Computed values

LC-ωPBE-D3(BJ)/SMD//B3LYP-D4 run on HF-mediated Si–Ge bond scission in the SiGe model cluster SiF3-Ge(GeH3)3 in water, 3 extra explicit H2O, [etchant] = 1 M, associative pathway (remark: this method missed its lab check) finished: Gibbs energy change ΔG for forming the prereaction complex from the separated reactants at 25 °C = 33.6 kJ/mol, free-energy difference at 25 °C (first intermediate, an adduct, minus separated reactants) = 9.7 kJ/mol, relative free energy of TS2 at 25 °C (Si-Ge cleavage, separated reactants taken as zero) = 96.7 kJ/mol, G_rel of intermediate 2 after bond scission and attachment of a new group to the center (25 °C, reference: separated reactants) = 94.1 kJ/mol, Gibbs energy at 25 °C of the third activated complex (formation of the Si–O bond and transfer of hydrogen) taking the separated reactants as zero = 86.2 kJ/mol, G(product complex) − G(separated reactants) at 25 °C = -62.0 kJ/mol
r²SCAN run on amorphous InZnO_x (In/Zn = 1/2), H atom (neighbours Zn at 1.75 Å (which has 4 O), In at 2.02 Å (5 O), In at 2.11 Å (4 O); nearest O at 2.53 and 2.64 Å) at interstitial H (charge -1; as H on metal; nearest metals Zn at 1.8 Å, In at 2.0 Å, In at 2.1 Å, Zn at 2.9 Å and Zn at 2.9 Å) (remark: such values missed their lab check, which had only other elements; a learned potential made the glass; usually not the lowest form at this charge; includes a lasting rearrangement of the glass) finished: C_Q (e²qQ/h) of ²H = -0.036 MHz, electric field gradient asymmetry parameter = 0.36
r²SCAN run on alpha-alumina, Y_Al-V_O associate, lowest formation energy configuration for each q (remark: not checked against measurements) finished: (2+/+) defect level above the top of the valence band = 2.49 eV, dε(+2/+1)/dP, referenced to the VBM = -18 meV/GPa, linear pressure coefficient of E_CBM − ε(+2/+1) = 68 meV/GPa
r²SCAN run on platinum [Fm-3m, cubic], Ru on Pt's site at the top of the slip by 1/6[11-2] on (111) (remark: this method probably overstates the magnetism) finished: Bader charge on Ru at the site closest to the fault plane = 0.60 e, nearest-neighbor distance of Ru on the site nearest the fault plane = 2.752 Å, Bader charge of Ru far from the fault = 0.60 e, nearest-neighbor distance of Ru far from the fault = 2.754 Å, defect relaxation volume away from the fault, in the bulk-like region = -1.0 Å^3
r2SCAN ΔSCF on r2SCAN+rVV10 geometries run on α-cristobalite SiO2(101) with 4.9 Q³ silanols/nm², N atom (in CH6AlN2; bonded to 2 H and N, and to Si of the surface) of the adsorbed product of the step O-AlMe2* + N2H4 → O-AlMe(NHNH2)* + CH4 (earlier: AlMe3 monomer binds at O-H and loses Me as CH4), coverage 0.61 × 10¹⁴ cm⁻² (remark: not checked against measurements; the product may have lower forms) finished: N 1s binding energy shift relative to N bonded to 2 H and N in gas-phase N2H4 = 1.17 eV, initial-state contribution to the N 1s core-level shift relative to N bonded to 2 H and N in gas-phase N2H4 = 2.66 eV, N 1s final-state shift vs. N with 2 H and one N as nearest neighbors in N2H4 vapor = -1.49 eV
HSE06 run on wurtzite zinc oxide, point defect C_O, spin magnetic moments of 3 and 2 μB in charge states +1 and 0, respectively (remark: one charge is never the lowest (negative U); from an extrapolated curve; such barriers missed their lab check, and real ones can be far lower) finished: classical barrier to electron trapping by the defect in charge state +1, from configuration-coordinate curves = 0.05 eV
r²SCAN run on hexagonal lanthanum oxide, Si_La-Zr_La associate, charge +2, C1 but nearly Cs symmetry, local vibrational mode: the highest of 4 found about its light atoms, mainly a stretch of O-Si (remark: its lab check passed, but had no case like this) finished: vibrational frequency in the harmonic approximation = 886 1/cm, harmonic frequency with the defect's ²⁸Si replaced by ³⁰Si = 872 1/cm, harmonic vibrational frequency with ¹⁸O substituted for ¹⁶O at an O site 1.64 Å from the defect Si atom = 867 1/cm
LAK on r2SCAN geometries run on amorphous phase of In-Ga-Zn-O with 1:4:1 cation stoichiometry, In atom (bonded to 5 O; 3.09 Å from the defect) at interstitial H (charge -1; as H on metal; nearest metals Ga at 1.6 Å, Zn at 1.8 Å, Ga at 2.8 Å, Ga at 2.9 Å and In at 3.1 Å) (remark: such values missed their lab check, which had only other elements; a learned potential made the glass; usually not the lowest form at this charge; includes a lasting rearrangement of the glass; the sign means little, as η is near 1) finished: indium-115 quadrupolar coupling C_Q = 129 MHz
HSE06 at r2SCAN's lattice run on rhombohedral perovskite lanthanum aluminate, N_O-H_i associate, charge 0, C1 symmetry, local vibrational mode: the 2nd highest of 2, a bend or wag of H across its bond to N finished: vibrational frequency in the harmonic approximation = 1036 1/cm
r2SCAN+rVV10 run on rearranged surface-fluorinated m-HfO2(-111) slab bearing F, with HF adsorbed at an areal density of 1.5 nm⁻², 1.31 nm² surface cell (remark: a rebuilt layer, which a real surface needn't reach) finished: average Bader charge, before surface modification, on surface Hf atoms that receive 1 added F = 2.78 e, mean Bader charge of surface Hf bonded to 1 added F, after modification = 2.82 e, mean bond length before surface modification of the Hf–F and Hf–O backbonds that stay unbroken (surface Hf that binds 1 of the added F atoms) = 2.154 Å, post-modification mean length of intact back-bonds to F and O at surface Hf sites with 1 added F = 2.175 Å
r²SCAN run on germanium-I, In_Ge-S_Ge associate, lowest formation energy configuration for each q finished: (+/0) defect level above the top of the valence band = 0.23 eV, dε(+1/0)/dP, referenced to the VBM = 19 meV/GPa, linear pressure coefficient of E_CBM − ε(+1/0) = 28 meV/GPa
optB88-vdW//rev-vdW-DF2 run on I transfer from adsorbed SiIOH to the Mo/Si-terminated tetragonal MoSi2(110) surface to give SiOH* and I* (remark: the same calculation in rev-vdW-DF2 missed its lab check; the saddle has no imaginary mode on a rigid slab) finished: reaction barrier measured from the adsorbed reactant = 0.00 eV
r²SCAN run on gallium arsenide [F-43m, cubic], Ni on Ga's site at the perfect screw dislocation, Burgers vector 1/2⟨110⟩, line along ⟨110⟩, core structure: glide set, reconstructed with a double period, one defect per 16.0 Å of line finished: shortest interatomic distance to Ni at the core in charge state -1 = 2.35 Å, Löwdin charge on Ni at the dislocation core in charge state -1 = 0.75 e, local magnetic moment of Ni at the dislocation core, charge state -1 (Hirshfeld partitioning) = 1.16 Bohr magnetons, lowest-energy site to core center distance (q = -1) = 2.7 Å, excess Voronoi volume of its most stable site in the clean dislocation core, for charge state -1 = 5.6 %
RPBE run on Co diffusion along the Σ7 (321)[-111] symmetric tilt grain boundary in fcc Cu (remark: the same calculation in r2SCAN missed its lab check) finished: total activation energy for diffusion along [-111] = 1.01 eV, total activation energy for diffusion along [1-45] = 1.01 eV, activation energy in the easiest direction minus the bulk value = -0.83 eV, Q_gb,min − Q_bulk + E_seg = -0.83 eV
PBEsol on HSE06 geometries run on wurtzite gallium nitride, point defect Rh_i, charge 0, spin 1/2, about C1 symmetry, nucleus: N with 3 Ga at 1.85 to 2.10 Å and 1 Rh at 1.92 Å, 1.92 Å from the atom with the most spin (remark: the sign means little, as η is near 1) finished: ¹⁴N NQCC = -0.96 MHz
HSE06+D3(BJ)//r2SCAN+rVV10 run on a 4-atom Fe cluster on monolayer 1T-PtSe2, lowest form found, unreacted with the surface (remark: the same calculation in r2SCAN+rVV10 missed its lab check; rests on an intact structure that is metastable against reacting with the surface; the flat form isn't level) finished: E_b/n relative to isolated adatoms (positive = attractive) = 0.49 eV, per-atom atomisation energy of the adsorbed cluster into gas-phase atoms, leaving the clean slab = 2.08 eV
HSE06 ΔSCF on r2SCAN+rVV10 geometries run on pristine β-Si3N4(10-10), C atom (in CH3Al; bonded to 3 H and Al) of reacted AlMe3 (split into CH3Al (on N) and 2 × CH3 (on Si)), coverage 0.76 × 10¹⁴ cm⁻² (remark: its lab check passed, but had no case like this; other products may be lower) finished: E_B(C 1s) (adsorbate-free surface E_vac = 0, calibrated to one experimental line) = 289.83 eV
transition-state theory with Eckart tunneling on PBE0-D3(BJ)//ωB97X-D3(BJ) run on gas-phase conversion of the N,N'-dimethylacetamidinate complex Ir(Me-amd)(CO)2 to IrH(Me-amd)I(CO)2 by oxidative addition of HI, Me-amd: N,N'-dimethylacetamidinate (remark: the same calculation in ωB97M-V missed its lab check on rates; overstated, as the saddle lies below the reactants; may be far slower at low pressure) finished: log10 k at 100 °C (high-pressure limit, k in cm³ molecule⁻¹ s⁻¹) = -12.2, log10 k at 200 °C (high-pressure limit, k in cm³ molecule⁻¹ s⁻¹) = -12.6, log10 k at 300 °C (high-pressure limit, k in cm³ molecule⁻¹ s⁻¹) = -12.8, log10 k at 400 °C (high-pressure limit, k in cm³ molecule⁻¹ s⁻¹) = -12.9
LAK with a full core hole on r2SCAN geometries run on amorphous phase of In-Ga-Zn-O with 3:1:1 cation stoichiometry, O atom (neighbours Ga at 1.90 Å (which has 4 O), In at 2.15 Å (5 O), In at 2.32 Å (6 O), In at 2.32 Å (6 O); 2.04 Å from the defect) at an O vacancy (charge +2; the missing O was bonded to 2 In and 1 Ga; nearest metals Ga at 1.8 Å, In at 2.0 Å, In at 2.5 Å, In at 3.4 Å and Zn at 3.5 Å), 1 eV broadening applied, energy calibrant: measured ZnO peak (remark: not checked against measurements; a learned potential made the glass; includes a lasting rearrangement of the glass) finished: O K-edge absorption cross section at the 1st of 3 peaks = 1.27 Mb, peak absorption cross section at the oxygen K edge (2nd peak out of 3) = 0.73 Mb, O K-edge XANES peak cross-section (peak 3 of 3) = 0.35 Mb
PW6B95-D3(BJ)//ωB97X-D3(BJ) run on gas-phase abstraction SiH(N(CH3)2)3 + F → SiH(N(CH2)(CH3))(N(CH3)2)2 + HF finished: H(products) − H(reactants) at 298 K = -185.0 kJ/mol
r2SCAN+rVV10 run on tin-doped HfO2, orthorhombic, space group Pbcn (No. 60), 6.25% cation-site doping, in-plane cell vectors of the polar phase's (001) plane scaled by +2% biaxial strain, own orientation of lowest energy, one special quasi-random Hf30Sn2O64 cell (remark: not checked against measurements) finished: energy above the polar Pca2_1 film = 105.3 meV per formula unit
r²SCAN run on baddeleyite (zirconia), point defect N_O, charge +2, at a 3-fold site of O, C1 symmetry, atom: the defect's N, with 1 O and 2 Zr as neighbours finished: maximum eigenvalue of the atom's 3×3 on-site Hessian block (all other atoms frozen) = 30.8 eV/Å², second-largest eigenvalue of the single-atom Hessian (all other atoms frozen) = 16.4 eV/Å², smallest eigenvalue of the on-site force-constant matrix with all other atoms held fixed = 5.54 eV/Å²
r2SCAN-D4//ωB97X-D3(BJ) run on reactant complex (RC) for the ligand-exchange reaction GaF3 + SiH2I2 → GaF2I + SiH2FI in the gas phase, spin multiplicity 1 (remark: not checked against measurements) finished: ΔH_298 with respect to the isolated reactants = -65.5 kJ/mol
ωB97X-D3(BJ) run on ligand-transfer intermediate in the gas-phase reaction ZrF4 + SiH2Cl2 → ZrHF3 + SiHCl2F, singlet state, after bond formation but before bond cleavage finished: ΔS with respect to the free reactants at 298 K and 1 bar = -153.4 J/(mol K), d(Zr–Si) of the additional bond between the reactants = 2.91 Å, Zr-Si Mayer bond order (extra bond between the reactants) = 0.20, d(Zr–Cl) of the additional bond between the reactants = 2.75 Å, Zr-Cl Mayer bond order (extra bond between the reactants) = 0.33, net Hirshfeld charge on the first reactant moiety = -0.07 e
HSE06 on r2SCAN geometries run on AlN (P63mc) with Bi on 2.78% of the N sites (1.3×10²¹ cm⁻³), periodic array of neutral dopants, at the undoped r2SCAN lattice, no spin-orbit coupling (remark: this method missed its lab check; other states lie between the host-like edges) finished: calculated change in E_g with doping (host-like valence edge to host-like conduction edge) = 0.044 eV
r2SCAN ΔSCF on HSE06 geometries run on a-SiO2 on a-InGaZnO4 (model 2), Zn atom (bonded to 4 O at 1.84 to 2.13 Å; 5.4 Å from the defect's centre; 1.7 Å into the amorphous InGaZnO4 from the interface) at an O vacancy with added H (charge +3; 0.3 Å into the amorphous InGaZnO4 from the interface) in a stack (remark: atoms' shifts narrowly missed their lab check; one small model of the interface; includes a wider rearrangement of the stack; atoms move off their sites; the passivant doesn't stay bonded at the defect) finished: Zn 2p binding energy shift relative to the average inside the defect-free amorphous InGaZnO4 = 1.13 eV
RPBE//rev-vdW-DF2 run on SiH3 adsorbed on Si-terminated CoSi2(111) precovered with 1.3 iPr-amd per nm², 1.49 nm² cell, iPr-amd: N,N'-diisopropylacetamidinate (remark: the same calculation in rev-vdW-DF2 missed its lab check on clean surfaces; the clean surface's cell may differ in width) finished: shift in adsorption energy vs. the clean surface (positive if weaker) = 0.40 eV
PBEsol run on amorphous InGaZnO4 with 6.9 OH per nm², band of the Ga-O stretch of OH bonded to Ga (one mode per cell) at the reacting site after the step O-AlCl2* + H2O → O-AlCl(OH)* + HCl (earlier: AlCl3 monomer binds at O-H and loses Cl as HCl), 1.2 nm² cell (remark: not checked against measurements; one small patch, and a learned potential made the glass; the product may have lower forms; rough, from few k-points) finished: IR intensity per cell summed over both in-plane directions = 180 km/mol
r2SCAN with HSE06 band edges run on trigonal yttrium oxyfluoride, point defect P_Y, best-case growth conditions for incorporation, μ_P = 0 eV and μ_Y = -3.99 eV with the elemental standard states as zero (remark: not checked against measurements) finished: charge-state -1 formation energy (E_F at the VB maximum) = 8.36 eV, charge-state -2 formation energy (E_F at the VB maximum) = 13.32 eV
transition-state theory on r2SCAN+rVV10 run on amorphous carbon-doped silicon oxide (SiCOH) with a methyl/Si molar ratio of one third (represented by Si30C10O55H30), reaction Si-CH3 + CH3OH → Si-OCH3 + CH4 of one molecule with one Si-CH3 bond, for one 1.84 Å Si–C bond selected for low transition-state energy, attacked Si coordinated by 3 O and 1 C, leaving C by 3 H and 1 Si, at 110°, 111° and 112° to the breaking bond (remark: not checked against measurements; the glass is a bond-switching model; may be several orders of magnitude too high; no tunnelling or back reaction) finished: log10 of the first-order rate constant in s⁻¹ at 25 °C for a molecule adjacent to the bond = -16.3, log10 of the reaction rate per bond in s⁻¹ at 25 °C, in equilibrium with the gas at 1 bar = -16.4
r2SCAN+rVV10 run on t-phase ZrO2 (P42/nmc) doped with 6.25% V (cation-site basis) and 3.12% N (anion-site basis), unstressed, disorder represented by a single Zr30V2O62N2 quasirandom cell finished: density = 5.961 g cm⁻³, effective polar phonon frequency = 224 1/cm
r2SCAN-D4/SMD//B3LYP-D4 with 12 explicit outer waters run on reaction [Cu(C3H4N2)2(H2O)4]²⁺ ⇌ [Cu(C3H4N2)2(OH)(H2O)2]⁺ + H2O + H⁺ in aqueous solution, ligand, in any protonation state: pyrazole (remark: the same calculation in ωB97M-V/SMD missed its lab check; the method's mean absolute error on like measurements is 2.6 log units) finished: −log K_a at 25 °C = 3.2